First-principles data

At the r2SCAN+U level, Fe2AlVO6 [P1, triclinic] shows a crystallographic density Dx of 4.82 g/cm^3 and an energy relative to competing phases of 43 meV/atom.

In the lab, Cs2Cd3Te4 (phase not stated) shows a density of 5.54 g/cm³. According to r2SCAN+rVV10, Cs2Cd3Te4 [Ibam, orthorhombic] has a crystallographic density Dx of 5.42 g/cm^3, an energy relative to competing phases of -35 meV/atom and a cohesive energy Ec of 2.60 eV per atom.

According to r²SCAN, NaBa2IrO6 [Fm-3m, cubic] has a crystallographic density Dx of 6.86 g/cm^3, an energy relative to competing phases of -60 meV/atom, a cohesive energy Ec of 4.90 eV per atom and a total DOS at the Fermi energy of 0.59 per eV per atom.

According to r²SCAN, CsBiMoSe5 [Pmna, orthorhombic] has a crystallographic density Dx of 3.93 g/cm^3, an energy relative to competing phases of 139 meV/atom and a cohesive energy Ec of 3.27 eV per atom.

At the r²SCAN level, CuSc2TaN4 [P21/m, monoclinic] shows a crystallographic density Dx of 6.78 g/cm^3, an energy relative to competing phases of 50 meV/atom and a cohesive energy Ec of 6.35 eV per atom.

At the r²SCAN level, Os4Ge3 [Pnma, orthorhombic] (no spin) shows a crystallographic density Dx of 16.58 g/cm^3, a cohesive energy Ec of 6.02 eV per atom and a total DOS at the Fermi energy of 0.424 per eV per atom.

In the lab, Ni2SiO4 (liebenbergite (olivine), Pnma) shows a density of 4.92 g/cm³ (synthetic). At the r2SCAN+U level, Ni2SiO4 (nickel orthosilicate) [Pmma, orthorhombic] shows a crystallographic density Dx of 5.07 g/cm^3.

According to r²SCAN, NaCl-type palladium monocarbide has a crystallographic density Dx of 9.20 g/cm^3, a cohesive energy Ec of 4.40 eV per atom and a total DOS at the Fermi energy of 0.51 per eV per atom.

At the r²SCAN level, LaZrO2 [P3, trigonal] shows a crystallographic density Dx of 6.51 g/cm^3, an energy relative to competing phases of 98 meV/atom, a cohesive energy Ec of 6.78 eV per atom and a total DOS at the Fermi energy of 0.14 per eV per atom.

According to r2SCAN+U, CuTi2(PO4)3 [Cc] has a crystallographic density Dx of 3.25 g/cm^3 and an energy relative to competing phases of 8 meV/atom.

At the r²SCAN level, Sm6Fe2Ga [Immm] shows a crystallographic density Dx of 7.49 g/cm^3 and a total DOS at the Fermi energy of 0.84 per eV per atom.

According to r²SCAN, ZnWSiN4 [R3] has a crystallographic density Dx of 6.09 g/cm^3, an energy relative to competing phases of 88 meV/atom and a cohesive energy Ec of 5.42 eV per atom.

According to r2SCAN+rVV10, BiAsS3 [P21/c, monoclinic] has a crystallographic density Dx of 5.21 g/cm^3 and a cohesive energy Ec of 3.28 eV per atom.

According to r²SCAN, Ti4ON3 [Pm-3m, cubic] has a crystallographic density Dx of 5.44 g/cm^3, an energy relative to competing phases of 59 meV/atom, a cohesive energy Ec of 6.59 eV per atom and a total DOS at the Fermi energy of 0.47 per eV per atom.

Measurements on GaBr2 (phase not stated) find a density of 3.471 g/cm³. At the r2SCAN+rVV10 level, GaBr2 (gallium dibromide) [C2/m, monoclinic] shows a crystallographic density Dx of 4.07 g/cm^3 and a cohesive energy Ec of 2.82 eV per atom.

According to r2SCAN+U, NiSi2O5 [C2/c, monoclinic] has a crystallographic density Dx of 3.35 g/cm^3 and an energy relative to competing phases of 65 meV/atom.